Relaxed structures from a DFT study of these cases:
- a regular C-C bond with added 2 H near the interface of SiO2 on the polar faces of 4H-SiC (model 4)
- a regular C-C bond near the interface of SiO2 on the polar faces of 4H-SiC (model 4)

They can include metastable forms and reference structures, such as a clean host or a free molecule. Learned potentials proposed many of the starting structures, and made any amorphous part.

A periodic cell (C92H10O62Si118, charge -2), relaxed in HSE06:
282
Lattice="11.0972 0 0 -0.4268 11.089 0 -0.2095 -0.4619 25.8273" pbc="T T T"
C 10.213 9.213 0.558
C 1.644 0.393 0.723
C 9.735 1.123 0.726
C 6.705 1.917 0.689
C 0.76 3.33 0.718
C 8.882 4.123 0.651
C 7.175 9.958 0.686
C 3.767 2.574 0.838
C 5.919 4.713 0.81
C 2.944 5.534 0.786
C -0.042 6.282 0.77
C 8.045 7.031 0.799
C 5.069 7.737 0.837
C 2.185 8.564 0.769
C 4.179 10.665 0.754
Si 6.316 0.15 1.269
Si 8.446 2.373 1.308
Si 1.681 6.791 1.322
Si 9.769 7.521 1.323
Si 0.804 9.745 1.325
Si 8.918 10.457 1.27
Si 3.348 0.842 1.393
Si 0.348 1.609 1.359
Si 2.478 3.818 1.371
Si 10.592 4.572 1.353
Si 7.623 5.305 1.387
Si 4.644 6.005 1.376
Si 6.77 8.238 1.4
Si 5.443 3.057 1.53
Si 3.841 8.971 1.532
C 6.35 0.13 3.197
C 0.364 1.6 3.238
C 8.469 2.351 3.213
C 10.603 4.559 3.238
C 1.664 6.794 3.226
C 9.766 7.528 3.221
C 0.795 9.728 3.219
C 8.912 10.462 3.184
C 3.355 0.848 3.272
C 2.49 3.814 3.26
C 7.624 5.295 3.266
C 4.656 6.019 3.269
C 6.776 8.258 3.272
C 5.477 3.061 3.355
C 3.81 8.989 3.357
Si 9.75 1.105 3.85
Si 1.643 0.365 3.88
Si 6.78 1.834 3.898
Si 3.759 2.575 3.925
Si 0.783 3.326 3.882
Si 8.903 4.063 3.882
Si 5.925 4.8 3.924
Si 2.933 5.544 3.877
Si -0.052 6.293 3.857
Si 8.063 7.026 3.882
Si 5.086 7.745 3.926
Si 2.076 8.502 3.897
Si 10.185 9.242 3.861
Si 7.202 9.987 3.859
Si 4.23 10.73 3.909
C 9.754 1.105 5.736
C -0.058 6.286 5.737
C 10.184 9.248 5.742
C 7.2 9.988 5.744
C 1.648 0.37 5.756
C 6.779 1.838 5.774
C 3.776 2.579 5.785
C 0.787 3.322 5.754
C 8.905 4.058 5.755
C 5.926 4.802 5.784
C 2.931 5.545 5.75
C 8.058 7.023 5.756
C 5.076 7.76 5.785
C 2.072 8.508 5.764
C 4.224 10.73 5.778
Si 8.058 0.611 6.411
Si 5.068 1.356 6.434
Si 2.07 2.098 6.414
Si 10.179 2.826 6.403
Si 7.206 3.565 6.419
Si 4.21 4.307 6.406
Si 1.219 5.049 6.383
Si 9.334 5.784 6.39
Si 6.349 6.528 6.412
Si 3.359 7.27 6.397
Si 0.364 8.011 6.391
Si 8.477 8.754 6.388
Si 5.499 9.494 6.42
Si 2.51 10.236 6.407
Si 10.612 10.973 6.395
C -0.048 -0.107 8.278
C 8.059 0.61 8.289
C 5.069 1.354 8.314
C 2.077 2.109 8.286
C 10.176 2.824 8.286
C 7.206 3.564 8.298
C 4.214 4.303 8.27
C 1.22 5.047 8.251
C 9.328 5.783 8.267
C 6.338 6.532 8.275
C 3.359 7.272 8.263
C 0.363 8.011 8.27
C 8.474 8.754 8.266
C 5.495 9.499 8.309
C 2.513 10.239 8.284
Si 1.67 0.394 8.925
Si 9.755 1.101 8.945
Si 0.784 3.333 8.922
Si 8.911 4.062 8.942
Si 5.915 4.801 8.912
Si 2.934 5.535 8.883
Si -0.058 6.27 8.889
Si 8.042 7.02 8.889
Si 5.061 7.767 8.921
Si 2.083 8.506 8.892
Si 10.181 9.259 8.891
Si 7.208 9.986 8.943
Si 6.781 1.838 8.95
Si 3.787 2.589 8.954
Si 4.21 10.726 8.974
C 2.936 5.532 10.718
C -0.055 6.269 10.747
C 8.038 7.022 10.741
C 2.08 8.504 10.748
C 10.185 9.264 10.75
C 1.688 0.407 10.791
C 9.751 1.094 10.834
C 6.788 1.827 10.812
C 3.798 2.603 10.819
C 0.771 3.335 10.782
C 8.912 4.071 10.829
C 5.912 4.806 10.759
C 5.059 7.768 10.796
C 7.212 9.982 10.831
C 4.204 10.719 10.876
Si 1.666 6.756 11.343
Si 9.761 7.519 11.311
Si 0.811 9.762 11.343
Si 0.373 1.614 11.414
Si 7.601 5.297 11.419
Si 4.621 6.018 11.38
Si 6.776 8.255 11.421
Si 6.353 0.124 11.492
Si 8.479 2.349 11.491
Si 5.52 3.081 11.492
Si 2.485 3.824 11.457
Si 10.623 4.58 11.507
Si 3.759 8.968 11.474
Si 8.917 10.452 11.509
Si 3.39 0.927 11.559
C 9.749 7.531 13.117
C 5.742 3.118 13.245
C 2.318 3.945 13.21
C 4.598 6.003 13.239
C 1.67 6.78 13.167
C 0.798 9.772 13.166
C 0.369 1.606 13.264
C 7.594 5.356 13.288
C 6.78 8.25 13.306
C 6.354 0.11 13.393
C 8.549 2.346 13.392
C 3.741 8.885 13.412
C 3.362 0.763 13.509
C 10.572 4.634 13.495
C 8.929 10.414 13.52
Si 5.863 4.769 13.845
Si 2.877 5.498 13.814
Si 8.12 7.042 13.8
Si 1.601 0.335 13.87
Si 0.812 3.338 13.923
Si -0.007 6.49 13.896
Si 5.09 7.66 13.89
Si 1.878 8.442 13.902
Si 10.337 9.096 13.913
Si 9.802 1.112 13.971
Si 6.814 1.893 13.955
Si 8.834 4.141 13.99
Si 7.153 9.938 14.045
Si 4.209 10.593 13.97
H 3.556 2.796 14.333
C 3.712 1.776 14.646
H 4.734 1.687 14.992
C 0.363 8.024 15.134
O 8.457 7.015 15.42
O 1.328 0.338 15.513
H 3.117 1.551 15.527
O 5.683 4.919 15.491
O 2.807 5.522 15.471
O 5.369 7.516 15.523
O 9.981 1.217 15.622
O 7.015 1.902 15.615
O 0.828 3.006 15.579
O 8.595 4.372 15.632
O 4.27 10.386 15.61
O 6.846 9.837 15.697
Si 0.397 1.534 16.127
H 0.348 8.079 16.214
Si 8.456 5.77 16.453
Si 5.62 6.21 16.461
Si 5.506 10.11 16.598
Si 2.918 5.504 17.058
Si 6.747 1.8 17.183
O 7.052 6.054 17.273
O 9.78 5.764 17.389
O 6.206 0.326 17.51
O 1.468 6.089 17.547
O 4.324 6.26 17.451
O 5.576 2.844 17.563
O 0.532 1.47 17.727
O 3.226 4.104 17.832
O 4.981 9.136 17.821
O 8.006 1.932 18.227
Si -0.013 6.218 18.195
Si 4.496 3.434 18.585
O -0.326 7.776 18.56
O 10.507 10.396 19.135
Si 0.243 0.892 19.188
Si 4.597 9.633 19.316
O 3.923 -0.268 19.414
O 3.778 2.297 19.447
O 0.044 5.273 19.54
O 5.4 4.316 19.638
Si -0.016 8.963 19.6
O 10.126 1.779 19.812
Si 8.505 1.95 19.77
O 1.581 9.02 19.777
O 1.601 0.966 20.075
Si 3.219 0.985 20.141
O 5.913 10.091 20.081
O 4.032 8.398 20.218
O 2.264 6.484 20.253
O 7.921 3.368 20.354
Si 2.534 8.039 20.631
Si 1.078 5.481 20.74
O 8 0.77 20.785
Si 6.445 3.897 20.807
O 8.21 9.258 20.948
O 10.555 8.512 21.068
Si 7.064 10.369 21.124
O 1.779 4.172 21.394
O 5.811 2.624 21.575
O 3.663 1.098 21.716
O 8.588 6.753 21.74
O 6.561 5.149 21.83
Si 9.148 8.269 21.795
O 0.384 6.199 22.017
O 2.144 8.219 22.212
Si 4.575 2.183 22.485
O 6.568 10.084 22.647
Si 7.486 6.103 22.735
O 3.776 3.526 22.91
Si 2.425 4.373 22.882
Si 1.379 7.029 23.017
O 2.588 5.948 23.298
O 6.63 7.376 23.363
O 9.198 8.579 23.4
Si 6.247 8.939 23.749
O 5.197 1.58 23.866
O 8.216 5.168 23.884
O 4.64 9.035 23.969
O 0.975 1.424 24.127
O 7.65 2.55 24.065
O 10.117 3.265 24.105
O 1.476 3.904 24.075
O -0.011 10.059 24.087
O 2.969 -0.343 24.161
O 0.33 7.47 24.17
Si 10.377 8.682 24.52
Si 8.645 3.735 24.59
Si 1.472 0.005 24.701
Si 0.467 2.845 24.703
Si 6.261 2.286 24.866
Si 3.464 9.626 24.897
O 7.036 9.426 25.075
O 5.74 3.841 25.235
O 2.449 8.336 25.223
H 9.536 0.672 25.456
H 2.766 5.081 25.524
H -0.252 5.808 25.504
H 7.795 6.566 25.537
H 3.625 2.122 25.574
H 4.801 7.285 25.573
